CeFeF₆ (Fm3̄m, no. 225) was studied in r2SCAN+U shifted to the HSE06 gap, where its direct absorption coefficient at 589 nm equals 0.00 per μm and its ideal PCE at 0.5 μm absorber thickness (direct transitions only) equals 0.0 %.

RbHgTlTe (F4̄3m, no. 216) was studied in r2SCAN+rVV10 shifted to the HSE06 gap, where its direct absorption coefficient at 589 nm equals 18 per μm and its ideal PCE at 0.5 μm absorber thickness (direct transitions only) equals 28.2 %.

Within r2SCAN shifted to the HSE06 gap, α-MnSe is found to have a direct absorption coefficient at 589 nm of 0.00 per μm and an ideal PCE at 0.5 μm absorber thickness (direct transitions only) of 2.6 %.

K₄NaPu₃O₁₂ (Im3̄m, no. 229) was studied in r2SCAN shifted to the HSE06 gap, where its direct absorption coefficient at 589 nm equals 0.00 per μm and its ideal PCE at 0.5 μm absorber thickness (direct transitions only) equals 9.1 %.

Sr₈N₄S (F4̄3m, no. 216) was studied in r2SCAN+rVV10 shifted to the HSE06 gap, where its direct absorption coefficient at 589 nm equals 1.0 per μm and its ideal PCE at 0.5 μm absorber thickness (direct transitions only) equals 30.7 %.

Within r2SCAN+U shifted to the HSE06 gap, Cr₂V₂OF₆ (Fd3̄m, no. 227) is found to have a direct absorption coefficient at 589 nm of 0.00 per μm and an ideal PCE at 0.5 μm absorber thickness (direct transitions only) of 10.8 %.

Within r2SCAN shifted to the HSE06 gap, FeSi-type OsSi (P213) is found to have a direct absorption coefficient at 589 nm of 20 per μm and an ideal PCE at 0.5 μm absorber thickness (direct transitions only) of 31.1 %.

Within r2SCAN+rVV10 shifted to the HSE06 gap, Cs₂AgAmBr₆ (Fm3̄m, no. 225) is found to have a direct absorption coefficient at 589 nm of 0.57 per μm and an ideal PCE at 0.5 μm absorber thickness (direct transitions only) of 18.1 %.

Ba₂NiRhO₆ (Fm3̄m, no. 225) was studied in r2SCAN+U shifted to the HSE06 gap, where its direct absorption coefficient at 589 nm equals 36 per μm and its ideal PCE at 0.5 μm absorber thickness (direct transitions only) equals 30.6 %.

Within r2SCAN+rVV10 shifted to the HSE06 gap, KEuHgSb (F-43m) is found to have a direct absorption coefficient at 589 nm of 13 per μm and an ideal PCE at 0.5 μm absorber thickness (direct transitions only) of 24.8 %.

Within r2SCAN+U+rVV10 shifted to the HSE06 gap, Cs4TlMn3Br12 (Im-3m) is found to have a direct absorption coefficient at 589 nm of 9.2 per μm and an ideal PCE at 0.5 μm absorber thickness (direct transitions only) of 11.7 %.

LiYPtGe (F4̄3m, no. 216) was studied in r2SCAN shifted to the HSE06 gap, where its direct absorption coefficient at 589 nm equals 33 per μm and its ideal PCE at 0.5 μm absorber thickness (direct transitions only) equals 25.9 %.

K₂LiEuCl₆ (Fm3̄m, no. 225) was studied in r2SCAN+rVV10 shifted to the HSE06 gap, where its direct absorption coefficient at 589 nm equals 0.00 per μm and its ideal PCE at 0.5 μm absorber thickness (direct transitions only) equals 11.4 %.

Pr3Au3Bi4 (I-43d) was studied in r2SCAN+rVV10 shifted to the HSE06 gap, where its direct absorption coefficient at 589 nm equals 66 per μm and its ideal PCE at 0.5 μm absorber thickness (direct transitions only) equals 19.8 %.

Within r2SCAN+rVV10 shifted to the HSE06 gap, HgCd7Te8 (F-43m) is found to have a direct absorption coefficient at 589 nm of 6.0 per μm and an ideal PCE at 0.5 μm absorber thickness (direct transitions only) of 31.4 %.

Ba2HoRuO6 (Fm-3m) was studied in r2SCAN shifted to the HSE06 gap, where its direct absorption coefficient at 589 nm equals 0.00 per μm and its ideal PCE at 0.5 μm absorber thickness (direct transitions only) equals 5.8 %.